MACE-MPA-0 (machine-learned potential) gives Co3Al (P-3m1) (-3% uniaxial strain along [11-20]) an average volume per atom of 11.5 Å3/atom.
WC gives ordered Sc$_{0.25}$In$_{0.25}$Al$_{0.25}$Ga$_{0.25}$N (P2/m, monoclinic) an average volume per atom of 10.5 Å3/atom.
PBEsol predicts that BaSO$_3$ (P2$_1$/m, monoclinic) has an average volume per atom of 15.9 Å3/atom.
MACE-MPA-0 (machine-learned potential) gives NbSi$_7$C$_8$ (P3m1, trigonal) an average volume per atom of 11.1 Å3/atom.